DFT results

When InAlAs2 (space group P3m1) is calculated with PET-MAD-S 1.6 (machine-learned potential), the V/N is 26 Å3/atom.